Calculated properties

At the r2SCAN+rVV10 level, a surface Si atom (bonded to O and 2 Si, and to F of the adsorbate; 0.7 Å below the adsorbate-free surface's top heavy atom) beside reacted SF4 (split into F2S (with no bond to the surface) and 2 × F (on Si)) on (OH + H)/Si(100)-(2×1) (one pair per dimer, all OH on one side of the row) (surface coverage 0.85 nm⁻²) (remark: the surface is metastable, as it has a lower form; other products may be lower) shows a bond length Si-O of 1.64 Å, a shortest bond length Si-Si of 2.39 Å, a longest bond length Si-Si of 2.44 Å and a bond length Si-F (to the adsorbate) of 1.62 Å.

At the r2SCAN+rVV10 level, a surface Si atom (bonded to O and 2 C, and to O of the adsorbate; 1.8 Å below the adsorbate-free surface's top heavy atom) beside reacted O3 (turned into CH3O3 (with CH3 from the slab, on Si)) on a-SiO$_{2}$ carrying 2.1 trimethylsilyloxy groups and 2.1 OH per square nanometre (surface coverage 0.69 nm⁻²) (remark: one small patch, and a learned potential made the glass; the surface is metastable, as it has a lower form; other products may be lower) shows a bond length Si-O of 1.64 Å, a bond length Si-C of 1.85 Å and a bond length Si-O (to the adsorbate) of 1.68 Å.